Calculated properties

Q: What does B2GP-PLYP-D3(BJ)//ωB97X-D3(BJ) give for the formation of the CBrI$_2$⁺/F⁻ ion pair in electron collisions with free CFBrI$_2$ molecules (remark: not checked against measurements)?
A: The thermochemical threshold energy at 0 K is 8.30 eV.

Q: What does r²SCAN-D4//ωB97X-D3(BJ) give for the gas-phase dissociative electron attachment e⁻ + Al(CH2SiMe3)Cl2 → Al(CH2SiMe3)Cl + Cl⁻ (remark: not checked against measurements)?
A: The thermochemical threshold energy at 0 K is 1.46 eV.

Task: estimate the CCSD(T)//ωB97X-D3(BJ) result for the gas-phase electron-impact dissociative ionization e + CrO$_2$(OH) → CrO(OH)⁺ + O + 2e (remark: not checked against measurements; some of this molecule's thresholds have a large triples correction; spin-contaminated).
Answer: thermochemical threshold energy at 0 K 13.64 eV

Q: What does ωB97M-V//ωB97X-D3(BJ) give for the gas-phase dissociative electron attachment e⁻ + Zr(MeCp)Me → Zr(MeCp)⁻ + CH3 (remark: not checked against measurements; spin-contaminated)?
A: The thermochemical threshold energy at 0 K is 2.49 eV.